* reaction Ir(acac)(CO)2* + O* → Ir(acac)(CO)* + CO2* on Ir(211), acac: acetylacetonate: r2SCAN+rVV10//rev-vdW-DF2 (remark: the same calculation in rev-vdW-DF2 missed its lab check; only an estimate, as no saddle converged) E_act vs. separately adsorbed reactants 1.99 eV
* β-trisilicon tetranitride in P6₃/m, silicon self-interstitial (Siᵢ), charge -3, spin 1/2, about C3h symmetry, nucleus: N with 3 Si at 1.74 to 1.76 Å, 3.77 Å from the atom with the most spin, mean of 6 alike: DD-PBE0 on HSE06 geometries ¹⁴N isotropic hyperfine coupling constant 0.05 MHz, ¹⁴N anisotropic hyperfine constant b (A∥ = a + 2b) 0.25 MHz, e²Qq/h (¹⁴N) -2.46 MHz, atomic spin population (Voronoi partitioning) 0.009 electrons